{"compound": "Co5Al4Si", "space_group": "P4/mmm", "system": "(111) surface", "method": "r2SCAN", "γ_surf [J/m^2]": 2.33}
{"compound": "CuCoO2", "space_group": "Pca21", "method": "r²SCAN+U, by a search for non-collinear orders", "net magnetisation with non-collinear spins allowed [μB per formula unit]": 0.00}
{"compound": "InAl3N4", "space_group": "Cm", "method": "r2SCAN", "magnetization M [μ_B/atom]": 0.00}
{"compound": "ytterbium ferrite", "space_group": "R3c, no. 161", "method": "r2SCAN", "formation enthalpy [eV atom⁻¹]": -2.54}
{"compound": "FeCrGe", "space_group": "Pmmn, no. 59", "method": "r2SCAN", "formation enthalpy [eV atom⁻¹]": 0.10}
{"compound": "C15 Ni2Ca", "method": "r2SCAN", "volume [Å³ per atom]": 15.0}
{"compound": "thallium bismuth selenide", "space_group": "Fd-3m, no. 227", "method": "r²SCAN+rVV10", "magnetization M [μ_B/atom]": 0.00}
{"compound": "NiAs-type NiTe", "space_group": "P63/mmc", "system": "(20-21) surface", "method": "r2SCAN", "γ_surf [J/m^2]": 0.43}
{"compound": "Pt2HfMgSb2", "space_group": "P-4m2, no. 115", "method": "r²SCAN+rVV10", "ρ [g/cm³]": 11.01, "formation energy with respect to competing phases [meV atom⁻¹]": 9, "cohesive energy E_c [eV atom⁻¹]": 5.32, "DOS at the Fermi level [per eV per atom]": 0.00}
{"compound": "NbMnO4", "space_group": "I41md, no. 109", "system": "element: Mn", "method": "PBEsol+U+V (U and V by linear response)", "PBEsol+U+V max. site moment [Bohr magnetons]": 3.49}
{"compound": "B2O3", "space_group": "Cmc21", "method": "derived from r²SCAN and from AFQMC on cohesion (with the RPA's size correction)", "AFQMC cohesive energy density [eV/Å³]": 0.891}
{"compound": "MgGeO3", "space_group": "P63/mmc", "method": "r2SCAN", "electronic dielectric permittivity ε_el (r2SCAN meta-GGA)": 3.53}
{"compound": "HfSi3", "space_group": "Pmma, no. 51", "method": "r2SCAN", "formation enthalpy [eV atom⁻¹]": -0.31}
{"compound": "TaB6", "space_group": "P3m1, no. 156", "method": "r2SCAN", "ρ [g/cm³]": 6.81, "formation energy with respect to competing phases [meV atom⁻¹]": 208, "cohesive energy E_c [eV atom⁻¹]": 6.58, "DOS at the Fermi level [per eV per atom]": 0.09}
{"compound": "Hf3Co4Pd2In3", "space_group": "I4/mmm", "system": "(001) surface, another cut", "method": "r2SCAN", "work function [eV]": 3.96}
{"compound": "CrNiSi2", "space_group": "Pbam", "method": "r2SCAN", "maximum local moment m_max [Bohr magnetons]": 2.74, "magnetization [T]": 0.00, "magnitude of the spin polarization at the Fermi level [%]": 0.00, "ferromagnetic stabilization energy relative to the lowest competing magnetic order [meV per magnetic atom]": -31}